the tungsten selenide WSe3 in P-421m, #113 was studied in SCAN, where its reciprocal of the direction-averaged inverse hole effective mass equals 1.017 m0. Within vdW-DF-C09, Ba2ZrPbO6 in P4/mmm (+0.5% biaxial strain in the (110) plane) (remark: doubtful) is found to have a reciprocal of the direction-averaged inverse hole effective mass of 1.183 m0. ordered W0.5Mo0.5Te2 in P-6m2, #187 (biaxially strained by -2.25% in the (0001) plane, cell otherwise fixed) was studied in rev-vdW-DF2, where its reciprocal of the direction-averaged inverse hole effective mass equals 0.549 m0, its E_strain equals 13.67 meV/atom and its avg. in-plane stress (+ = tension) equals -3.944 GPa. Within AM05, monoclinic ZrO2 in P21/c, #14 (remark: doubtful) is found to have a reciprocal of the direction-averaged inverse hole effective mass of 3.259 m0. AlNbO4 in P-4m2 (at 5 GPa) was studied in vdW-DF (remark: doubtful), where its reciprocal of the direction-averaged inverse hole effective mass equals 1.675 m0. Within GLLB-SC, Ga4Al2P3Sb3 in P-4m2, #115 (+1.2% strain applied along the [110] axis) is found to have a reciprocal of the direction-averaged inverse hole effective mass of 0.143 m0. HfGe2Si3N8 in C2 (-2% biaxial strain in the (001) plane) was studied in PBEsol (remark: doubtful), where its reciprocal of the direction-averaged inverse hole effective mass equals 1.431 m0. ScB2N3 in Fmm2, #42 was studied in r²SCAN+rVV10, where its reciprocal of the direction-averaged inverse hole effective mass equals 1.148 m0. Within PBE, the scandium bismuth iron oxide ScBi2FeO6 in R3, #146 (remark: doubtful) is found to have a reciprocal of the direction-averaged inverse hole effective mass of 3.046 m0. Within PBEsol, ordered In0.25Ga0.25Al0.5Sb in Pmm2, #25 (at p = 1 GPa) is found to have a reciprocal of the direction-averaged inverse hole effective mass of 0.101 m0. ordered Ge0.2Si0.8 in C2/m, #12 was studied in GFN1-xTB (tight binding), where its reciprocal of the direction-averaged inverse hole effective mass equals 0.262 m0. ordered In0.2Ga0.4Al0.4As in Cm, #8 (under uniaxial strain of +2% in the [010] direction, other dimensions fixed) was studied in PBEsol, where its reciprocal of the direction-averaged inverse hole effective mass equals 0.084 m0, its E_strain equals 3.804 meV/atom and its uniaxial stress (tension positive) equals 2.289 GPa. the yttrium aluminum oxide YAl3O6 in C2/m, #12 was studied in LDA (remark: doubtful), where its reciprocal of the direction-averaged inverse hole effective mass equals 1.774 m0. Within r2SCAN, ordered YSc1.5AlIn0.5N4 in Pmm2, #25 is found to have a reciprocal of the direction-averaged inverse hole effective mass of 0.444 m0. Within r2SCAN, SnGe2O6 in C2, #5 (ε_biax = +2.4% in the (001) plane) (remark: doubtful) is found to have a reciprocal of the direction-averaged inverse hole effective mass of 4.327 m0. the gallium aluminum oxide GaAlO3 in R-3c, #167 was studied in PBEsol, where its reciprocal of the direction-averaged inverse hole effective mass equals 0.788 m0. Within PBEsol, ordered Hf0.5Zr0.25Ti0.25O2 in Amm2, #38 (remark: doubtful) is found to have a reciprocal of the direction-averaged inverse hole effective mass of 1.637 m0. Within PBEsol, Y3CCl5 in P-62m, #189 (remark: doubtful) is found to have a reciprocal of the direction-averaged inverse hole effective mass of 0.535 m0. ordered InGa0.5Al0.5S3 in P-6m2, #187 (at p = 2 GPa) was studied in PBEsol (remark: doubtful), where its reciprocal of the direction-averaged inverse hole effective mass equals 0.813 m0. Within LAK, La2ScAl3O9 in Cmmm is found to have a reciprocal of the direction-averaged inverse hole effective mass of 0.865 m0. Ti2CO6 in C222, #21 was studied in PBE+U (remark: doubtful), where its reciprocal of the direction-averaged inverse hole effective mass equals 2.165 m0. ordered Mg0.2Zn0.8S0.6Se0.4 in R3m, #160 (under uniaxial strain of +2.4% in the [1-100] direction, other dimensions fixed) was studied in PBE, where its reciprocal of the direction-averaged inverse hole effective mass equals 0.383 m0, its E_strain equals 3.572 meV/atom and its uniaxial stress (tension positive) equals 2.303 GPa. Within LAK, AuSbSSe in R3m, #160 (at p = 4 GPa) is found to have a reciprocal of the direction-averaged inverse hole effective mass of 0.513 m0. Ag2La2Si3O10 in I4/mmm (on the lattice of Na2La2Si3O10) was studied in r2SCAN, where its reciprocal of the direction-averaged inverse hole effective mass equals 1.768 m0. ordered ScGa0.5Al0.5O3 in Cm, #8 was studied in LDA (remark: doubtful), where its reciprocal of the direction-averaged inverse hole effective mass equals 1.786 m0. Within r2SCAN, the rubidium scandium titanium oxide RbScTi2O6 in I-42m, #121 (at p = 5 GPa) is found to have a reciprocal of the direction-averaged inverse hole effective mass of 1.100 m0. ScBiO3 in Cc was studied in PBEsol (remark: doubtful), where its reciprocal of the direction-averaged inverse hole effective mass equals 1.707 m0. Within r²SCAN+rVV10, Sc2AlGaN4 in P-1 (P-1 order with 80% unlike pairs) is found to have a reciprocal of the direction-averaged inverse hole effective mass of 0.423 m0. Within mBJ, the thallium niobium oxide TlNbO4 in Cmmm, #65 (remark: doubtful) is found to have a reciprocal of the direction-averaged inverse hole effective mass of 0.831 m0. Within PBE+D3(BJ), ordered W0.5Mo0.5SSe in Pm, #6 (ε_biax = +1% in the (001) plane) is found to have a reciprocal of the direction-averaged inverse hole effective mass of 0.751 m0, an E_strain of 2.932 meV/atom and an avg. in-plane stress (+ = tension) of 2.479 GPa. InAl3O6 in Cm was studied in PBEsol (remark: doubtful), where its reciprocal of the direction-averaged inverse hole effective mass equals 2.198 m0. Within PBE, an isolated sheet of vanadium oxide V2O5 (remark: doubtful) is found to have a reciprocal of the direction-averaged inverse hole effective mass of 4.250 m0.